Simulation summary

At the hybrid DFT (HSE06) level, an O vacancy with added H and OH near the interface of SiO2 on Si(001) (model 3) (0.4 Å from interface 1 on the amorphous SiO2 side) (remark: one site in one model; shallow levels aren't counted; a lower structure may be missing; its depth differs with its charge) shows a stable charge state throughout the Si band gap of 0.00 e.

At the hybrid DFT (HSE06) level, the beryllium-phosphorus pair (Be_Ga–P_N) in GaN (minimum-energy configuration at every charge state) (remark: not checked against measurements) shows a donor level (+/0) above Ev of 0.82 eV, a pressure coefficient of the (+1/0) transition level relative to the valence band maximum of -7 meV/GPa and a linear pressure coefficient of E_CBM − ε(+1/0) of 45 meV/GPa.

At the HSE06-D3(BJ)//r²SCAN+rVV10 with a ωB97M-V cluster correction level, the reaction O-Pd(acac)* + N2H4 → O-Pd(NHNH2)* + Hacac (co-reactant's ligand exchange; following O-H* + Pd(acac)2 → O-Pd(acac)* + Hacac; the grafted Pd is bonded to one O and one OH of the surface) on α-cristobalite SiO2(101) with 4.9 single silanols per nm² (1.63 nm² cell) (remark: not checked against measurements; includes a rearrangement of the surface) shows a reactant adsorption energy (negative if bound) of -1.66 eV.

According to rev-vdW-DF2, an ordered monolayer of the sulfonic acid C18H38O3S (R-SO3H → RSO3* + H*, R = octadecyl, H* on a surface anion) on bare MgO(100) (3.79 molecules per nm², 1 per cell) (remark: this kind of calculation missed its lab check; such tilts were far too large) has a cant angle of the chains from the surface normal of 49 °.

According to HISS, the H interstitial at SiO2/4H-SiC interfaces on the two polar faces (4.1 Å into the amorphous SiO2 from interface 2, the C face, (000-1), of 4H-SiC against SiO2, bonded to 1 O at charge +1, bonded to 1 Si at charge -1, Fermi level at the VBM of 4H-SiC, against H2 molecules) (remark: one site in one model; its depth differs with its charge; not checked against measurements) has an E_f (q = +1) of -1.78 eV.

At the harmonic transition-state theory on RPBE//rev-vdW-DF2 level, the reaction SiH3N(CH3)2* → N(CH3)2* + SiH3* on Si-terminated Mo3Si(110) precovered with 16.3 O per nm² (1.35 nm² cell) (remark: the barrier may be too high, as the path starts above the reactants' lowest state; the surface itself rearranges; counts from the reactant's rearranged layer; the top may be too high, as its layer is in a higher form than the reactant's; the search may have missed a lower arrangement of the layer; may include a further rebuilding of the surface; any barrier to entering the layer is left out; may be too fast, as any rise to the separated fragments isn't counted) shows a log10 of the reactive sticking coefficient at 300 °C, neglecting site blocking by the layer of -23.5.

According to DFT (r2SCAN), near-interface H interstitial in GeO2/Ge(001) (amorphous GeO2 layer, 1.9 Å away from interface 2, bonded to 1 oxygen when the charge is +1 and to 1 germanium when it is -1) (remark: one site in one model; one charge is only metastable; its rebonding leaves an atom further out short of a bond; the same calculation in HSE06 missed its lab check) has a trap energy ET − EV for the +1/-1 transition, referenced to the Ge valence band of 0.60 eV.

According to DFT (r2SCAN), the phosphorus-yttrium pair (P_Si–Y_Hf) in hafnon (HfSiO4) (charge -2, atom: P with 3 O at 1.57 to 1.59 Å and 1 Si at 2.30 Å, part of the defect) has a QTAIM atomic charge of P in the ground state of 2.30 e.

According to rev-vdW-DF2, the elementary step AlHF* + * → AlH* + F* on Pt(111) (remark: the saddle has no imaginary mode on a rigid slab) has an Al-F bond length in the transition state (breaking bond) of 4.33 Å, a net Bader charge of the adsorbate at the transition state of 0.84 e and a change in forward activation energy on including zero-point energy of -0.02 eV.

At the optB88-vdW//rev-vdW-DF2 level, the surface reaction CH3N(CH2)CH2CH(CH3)O* → CH3NCH2CH(CH3)O* + CH2* on θ-phase CuAl2(101) (Al/Cu termination) (remark: the same calculation in rev-vdW-DF2 missed its lab check; the surface itself rearranges) shows a forward activation barrier from the adsorbed reactant of 1.18 eV.

At the optB88-vdW//rev-vdW-DF2 level, surface reaction W(CH3)6* → W(CH3)5* + CH3* over Si-terminated tetragonal WSi2(112) pre-covered by 14.5 Si atoms per square nanometre (A = 1.24 nm²) (remark: the same calculation in rev-vdW-DF2 missed its lab check on clean surfaces' barriers; an adsorbed state may be short-lived; the search may have missed a lower arrangement of the layer) shows a forward activation barrier from the adsorbed reactant of 0.71 eV.

According to harmonic transition-state theory on rev-vdW-DF2, the reaction Ir(EtCp)(cod)* → Ir(cod)* + (EtCp)* on Ir(111) precovered with 5.6 CO per nm² (1.61 nm² cell, cod: 1,5-cyclooctadiene) (remark: this method missed its lab check on clean surfaces' barriers; the barrier may be too high, as the path starts above the reactants' lowest state; DFT didn't follow the whole path; may be too fast, as any rise to the separated fragments isn't counted) has a log10 of the forward rate constant in s⁻¹ at 200 °C of -0.4, a log10 of the forward rate constant in s⁻¹ at 300 °C of 1.8 and a log10 of the forward rate constant in s⁻¹ at 400 °C of 3.4.

At the r²SCAN on HSE06 geometries level, Y on Hf's site next to a vacancy of O in HfO2 [Pca21] (charge 0, spin 1/2, on the O site with 3 Hf at a mean 2.10 Å, about C1 symmetry, nucleus: O with 3 Hf at 2.07 to 2.16 Å and 1 Y at 3.01 Å, 4.76 Å from the atom with the most spin) (remark: the electron may be partly the host's own) shows a site spin magnetisation (Voronoi-cell integration) of 0.041 electrons.

At the TASK on r²SCAN geometries level, InSb:Be (F-43m, N_Be = 2.3×10²⁰ cm⁻³, 1.56% of In sites) (ordered neutral dopants, r2SCAN+rVV10 lattice parameters of the pristine host, spin-orbit coupling neglected) (remark: the same calculation in HSE06 missed its lab check) shows a ΔEBM (pristine host, rigid-band model, equal hole density) of 0.271 eV, a conductivity effective mass of the undoped host with the same number of holes in the rigid-band model of 0.352 m₀ and an unscreened plasmon energy of the undoped host at matched hole density in the rigid-band approximation (RBA) of 0.939 eV.

At the DFT (r2SCAN) level, tin on the indium site with added fluorine near the interface of a-HfO2 on a-In2O3 (3.0 Å from interface 1 on the amorphous In2O3 side) (remark: one site in one model; not checked against measurements) shows a reaction energy of passivation with F2 as the atomic reservoir, EF at midgap of amorphous In2O3 (negative if exothermic) of -2.18 eV and an energy of reaction for passivation from HF with 1/2 H2 given off, Fermi energy at midgap of amorphous In2O3 (negative = exothermic) of 0.64 eV.

According to HSE06 on r²SCAN geometries, an O atom (bonded to 1 In and 3 Zn; 3.11 Å from the defect) at an O vacancy holding one H (charge -1; as H on metal; the missing O was bonded to 2 In and 2 Zn; nearest metals Zn at 1.8 Å, In at 1.8 Å, Zn at 2.3 Å, In at 2.3 Å and Zn at 3.3 Å) in amorphous In-Zn oxide (In:Zn = 2:1) (remark: such values missed their lab check; a learned potential made the glass; the structure isn't a minimum in HSE06; it may ionize in a larger cell; metals trap two of the electrons, and in HSE06 such forms are almost never as stable as charge +1) has a ¹⁷O quadrupole coupling constant (C_Q) of 1.32 MHz.